{"compound": "amorphous Si3N4 surface with 4.3 NH2 nm⁻² and 4.3 NH nm⁻²", "system": "MoO2Br2 adsorbed, cell footprint 1.16 nm², gas pressure set to 10 Pa", "method": "transition-state theory on rev-vdW-DF2//r2SCAN+rVV10", "remark": "not checked against measurements; one patch of a glass that a learned potential made; the slab has a lower form", "common logarithm of the fraction of sites occupied by the intact molecule at equilibrium at 250 °C, disregarding reactions": -2.2}
{"compound": "amorphous SiO2 with 4.1 OH per nm²", "system": "HfCl4 adsorbed on a full inhibitor layer of pivalic acid (bound by tBuCOOH + OH* → C5H9O2* + H2O; 2.8 per nm²), 1.45 nm² cell, gas at 10 Pa", "method": "transition-state theory on optB88-vdW//r2SCAN+rVV10", "remark": "not checked against measurements; one patch of a glass that a learned potential made; the slab has a lower form; with estimated vibrations", "common logarithm of the fraction of sites occupied by the intact molecule at equilibrium at 250 °C, disregarding reactions": -2.5}
{"compound": "OH-terminated amorphous HfO2 (6.7 OH nm⁻²)", "system": "(cyclopentadienyl)tris(dimethylamido)hafnium adsorbed on a full inhibitor layer of ethanethiol (bound by EtSH + OH* → C2H5S* + H2O; 3.3 per nm²), less one molecule per cell,, cell footprint 1.19 nm², gas pressure set to 10 Pa", "method": "transition-state theory on r2SCAN+rVV10", "remark": "not checked against measurements; one patch of a glass that a learned potential made; with estimated vibrations", "common logarithm of the fraction of sites occupied by the intact molecule at equilibrium at 250 °C, disregarding reactions": -4.4}
{"compound": "bare W(110) surface", "system": "MoOCl4 adsorbed on a full inhibitor layer of pyridine (bound by pyridine → C5H4N* + ½ H2; 4.7 per nm²), cell footprint 1.48 nm², gas pressure set to 10 Pa", "method": "transition-state theory on optB88-vdW//r2SCAN+rVV10", "remark": "not checked against measurements; each molecule is taken to wait as the bound ion; the adsorbed precursor is ionized, so this holds only at about one per cell; with estimated vibrations", "common logarithm of the fraction of sites occupied by the intact molecule at equilibrium at 400 °C, disregarding reactions": 0.0}